Computed values

* Na12Li4Al4GeTe12 (I23): HSE06 calculated least direct gap 2.45 eV, density 3.49 g/cm³, energy above competing phases 75 meV/atom
* Si2Te3 (C2): HSE06+D3 calculated band gap 1.49 eV; vs measured: Si2Te3 (hexagonal, P-31c): band gap 1.89 eV
* Cs3KSnO4 (P-1): Boltzmann equation in r2SCAN mean width of the phonons, as a share of their frequency, at 300 K by the Boltzmann equation in r2SCAN 11.00 %
* LaFe3IrSb12 (R-3), (4-3-11) surface, no spin: r2SCAN (remark: may be polar) surface energy 1.07 J/m2
* MgBeTe2 (Pna2_1), temperature: 300: Boltzmann equation in the hybrid HSE06 mean lattice thermal conductivity in HSE06 at 300 K 13.2 W/(m K), lattice thermal conductivity in its worst direction at 300 K by the Boltzmann equation in HSE06 12.40 W/(m K), ratio of the best direction's lattice thermal conductivity to the worst's at 300 K by the Boltzmann equation in HSE06 1.12, mean width of the phonons, as a share of their frequency, at 300 K by the Boltzmann equation in HSE06 0.44 %, share of the lattice thermal conductivity that is tunnelling between modes at 300 K by the Boltzmann equation in HSE06 0.56 %
* pyrochlore La2Ti2O7: HSE06 net moment 0.00 μB/atom
* Rb4Bi4O11F (I4/mmm): r2SCAN+rVV10 shear modulus 80 GPa, Young's modulus 194 GPa
* LaScSb2 (R-3m): r2SCAN density 5.89 g/cm³, energy above competing phases 31 meV/atom, cohesive energy 4.56 eV/atom, states at Fermi level 0.13 per eV per atom
* Sb2PTeI (R3m): rev-vdW-DF2 calculated band gap 0.31 eV
* HgPtTe2Cl2 (P3_121): r2SCAN+rVV10 density 7.36 g/cm³, cohesive energy 3.03 eV/atom
* NdIrTe (F-43m): r2SCAN+rVV10 shear modulus 39 GPa, Young's modulus 105 GPa
* La3RuON4 (I4/mcm): r2SCAN+rVV10 net moment 0.14 μB/atom